DFT results

Calculations on the recoil ejection of F from the surface of amorphous HfO2 with 6.7 OH per nm², then with OH replaced by F at 3.3 per nm² (kick along the outward normal to the F atom, which has 2 F-Hf bonds to the surface and lies 1.93 Å below the highest atom, 1.19 nm² cell at 0 K, one trajectory after a recoil of 9.932 eV) with r2SCAN molecular dynamics (remark: the fragment may still share charge with the slab where its flight was stopped; a learned potential made the glass) yield a sphere-integrated magnetic moment on the F after 48.13 fs of 0.28 μ_B, a sphere-integrated magnetic moment on the F after 58.63 fs of 0.33 μ_B and a sphere-integrated magnetic moment on the F after 69.13 fs of 0.36 μ_B.